First-principles data

formula; space group; case; theory; remark; result
Cu3Al; Pmmn; interstitial O next to a vacancy of Al, with the a axis shorter than b; r2SCAN + defect scattering theory; "not checked against measurements; only metastable, as the same atoms are lower as a pair"; "Tr(Δρ_0)/(3c) (c → 0) 15.5 μΩ cm per at.%; specific residual resistivity along the a axis (dilute limit) 12.2 μΩ cm per at.%; b-axis residual resistivity per atomic percent in the dilute limit 17.2 μΩ cm per at.%; dilute-limit defect resistivity per at.% for current along c 17.2 μΩ cm per at.%"
TiAl3; #139; C_{i}–V_{Al} complex, vacant Al 2b site, D0_22 (TiAl3-type) lattice; r2SCAN + defect scattering theory; "not checked against measurements; another form has nearly the same energy"; "Tr(Δρ_0)/(3c) (c → 0) 13.4 μΩ cm per at.%; specific residual resistivity along the a axis (dilute limit) 9.74 μΩ cm per at.%; dilute-limit defect resistivity per at.% for current along c 20.7 μΩ cm per at.%"
AlLi; #227; N_{i}–V_{Li} complex, in a hole beside the vacant site; LAK + defect scattering theory; "not checked against measurements; less reliable, as a host atom has left its site; may not be converged with the cell's size"; dρ_0/dc (c → 0) 88.7 μΩ cm per at.%
Hf2Si; #140; N_{i}–V_{Hf} complex; RPBE + defect scattering theory; not checked against measurements; Tr(Δρ_0)/(3c) (c → 0) 77.2 μΩ cm per at.%
AlCu; #12; N at a vacancy of Cu near Cu on Al's site, in place of one Al atom on the 2d site, with β = 125°; PBEsol + defect scattering theory; "not checked against measurements; probably only metastable against splitting into two defects"; Tr(Δρ_0)/(3c) (c → 0) 25.1 μΩ cm per at.%
ZrSi2; #63; N_{i}–V_{Si} complex, vacancy on the 4c Si site whose nearest neighbor is Si at 2.39 Å, in a hole beside the vacant site; LAK + defect scattering theory; not checked against measurements; Tr(Δρ_0)/(3c) (c → 0) 61.7 μΩ cm per at.%
CoSi2; #225; Al on Si's site near Si on Co's site; RPBE + defect scattering theory; not checked against measurements; dρ_0/dc (c → 0) 7.25 μΩ cm per at.%
TiSi2; Fddd; added S atom, having taken the site of one Si, which it pushed off, with a the shortest axis and c the longest; r2SCAN + defect scattering theory; "not checked against measurements; less reliable, as a host atom has left its site"; "Tr(Δρ_0)/(3c) (c → 0) 15.4 μΩ cm per at.%; specific residual resistivity along the a axis (dilute limit) 12.4 μΩ cm per at.%; b-axis residual resistivity per atomic percent in the dilute limit 17.8 μΩ cm per at.%; dilute-limit defect resistivity per at.% for current along c 16.0 μΩ cm per at.%"
AlAu; #11; N at a vacancy of Au near Au on Al's site, replacing one 2e Al atom whose nearest neighbor is Au at 2.61 Å, cell with β = 92°; RPBE + defect scattering theory; "not checked against measurements; less reliable, as a host atom has left its site; may depend on the cell's size"; Tr(Δρ_0)/(3c) (c → 0) 34.7 μΩ cm per at.%
ZrAl3; #221; O_{i}–V_{Al} complex; RPBE + defect scattering theory; "not checked against measurements; probably only metastable against splitting into two defects"; dρ_0/dc (c → 0) 14.7 μΩ cm per at.%
NiSi2; #225; added Al atom, kick-out configuration on an Si site; RPBE + defect scattering theory; "not checked against measurements; the real crystal may never be dilute in its defects; less reliable, as a host atom has left its site"; dρ_0/dc (c → 0) 21.9 μΩ cm per at.%
Al; Fm-3m; interstitial O next to a vacancy of Al; RPBE + defect scattering theory; -; dρ_0/dc (c → 0) 3.96 μΩ cm per at.%
PdAl; P213; interstitial N next to a vacancy of Al; RPBE + defect scattering theory; "not checked against measurements; another form may be the real one"; dρ_0/dc (c → 0) 51.3 μΩ cm per at.%
Ti5Si3; P63/mcm; interstitial C next to a vacancy of Ti, vacancy on the 4d Ti site; LAK + defect scattering theory; "not checked against measurements; only the initial slope, as a whole at.% may add far less; only metastable, as the same atoms are lower as a pair"; Tr(Δρ_0)/(3c) (c → 0) 125 μΩ cm per at.%
YSi; #63; O_{i}–V_{Y} complex, in a hole beside the vacant site; LAK + defect scattering theory; "not checked against measurements; probably only metastable against splitting into two defects"; Tr(Δρ_0)/(3c) (c → 0) 77.7 μΩ cm per at.%
Al3Ni2; #164; Ti_{i}–V_{Ni} complex, in a hole beside the vacant site; RPBE + defect scattering theory; not checked against measurements; Tr(Δρ_0)/(3c) (c → 0) 35.1 μΩ cm per at.%